hybrid DFT (HSE06) predicts that a F substitutional on O paired with a Zn substitutional on Sn in rutile stannic oxide (P42/mnm, tetragonal) (most stable configuration of each charge state) (remark: the supercell may bias an open shell's anisotropy; not checked against measurements) has a formation energy change ΔE_form of the defect in charge state 0 for a -1.5% hydrostatic change in cell volume of 45 meV, a formation energy change ΔE_form of the defect in charge state 0 for a +1.5% hydrostatic change in cell volume of -55 meV, a formation enthalpy change of the defect in charge state 0 with -2% equibiaxial strain in the (001) plane of 89 meV, a formation enthalpy change of the defect in charge state 0 with +2% equibiaxial strain in the (001) plane of -137 meV, a change in defect formation energy at -1% strain under uniaxial stress along [100], charge state 0 of 9 meV and a change in defect formation energy at +1% strain under uniaxial stress along [100], charge state 0 of -13 meV. rev-vdW-DF2 gives S site substituted by NO in free-standing 2D 1T-SnS2 (remark: such values missed their lab check) a (−1/0) thermodynamic transition level above the valence band edge of 1.12 eV, a (−1/0) thermodynamic transition level below the conduction band edge of 0.36 eV and a CTL (0/-1) w.r.t. vacuum of -5.82 eV. r²SCAN on HSE06 geometries predicts that a C substitutional on O paired with a Si substitutional on Hf in ferroelectric orthorhombic hafnia (charge -1, spin 1/2, on the O site with 4 Hf at a mean 2.18 Å, about C1 symmetry, nucleus: Hf with 6 O at 2.04 to 2.35 Å and 1 C at 2.33 Å, 2.33 Å from the atom with the most spin) (remark: this charge is never the stable one; the electron may be partly the host's own; the isotropic part lacks core polarization) has an isotropic hyperfine coupling constant of ¹⁷⁷Hf of 71.8 MHz and an axial part (A∥ − A_iso)/2 of the ¹⁷⁷Hf hyperfine tensor of 10.0 MHz. rev-vdW-DF2 gives the reaction NH* + O* → OH* + N* on Si-terminated CoSi2(111) precovered with 9.9 N per nm² (1.12 nm² cell) (remark: not checked against measurements; the surface itself rearranges; the layer rearranges into a higher form than its reference, and a lower one may exist; an adsorbed state may be short-lived; may include a further rebuilding of the surface) an energy change of the surface reaction, each species adsorbed on its own of -0.36 eV.